Q: What does r²SCAN on HSE06 geometries give for a Fe dopant on a Ga site next to a Ge dopant on a Ga site in α-GaN (charge 0, spin 2, about C1 symmetry, nucleus: Fe with 4 N at 2.02 to 2.10 Å, part of the defect and with the most spin)?
A: The Voronoi spin population of the atom is 3.549 electrons.

Task: estimate the r²SCAN result for a Sb_Si substituent at a Si dangling-bond site with three N back-bonds near the Si₃N₄/polar-GaN interfaces (5.1 Å deep in a-Si₃N₄ on N-face GaN (0001̄), interface 2) (remark: one site in one model; not checked against measurements).
Answer: passivation reaction energy (negative if exothermic) exchanging atoms with rhombohedral Sb and Si (Fermi level at mid-gap of GaN) 1.46 eV

Task: estimate the DD-r²SCAN result for a Ba dopant on a Hf site next to a Ta dopant on a Hf site in baddeleyite-type HfO₂ (overall spin moment 1 μB when the defect charge is -2, 2 μB when it is -3) (remark: the spin is unsure; the pair isn't bound at some charges; the host also self-traps holes; such values missed their lab check).
Answer: FWHM at 0 K of the luminescence from hole capture by a centre of charge -3 0.51 eV

Task: estimate the r²SCAN+rVV10 result for the etch step (*N)2(*NH)SiH + HF(g) + NH3(g) → (*N)2(*NH)SiF + H2(g) + NH3(g) (HF replacing H, with NH3 as the proton's relay) on β-Si₃N₄(0001) with 6.0 Si-H and 6.0 NH per 100 Å² (simulation box with 1.50 nm² in-plane area) (remark: the saddle covers only part of the step).
Answer: TS imaginary frequency (lower bound) 284 1/cm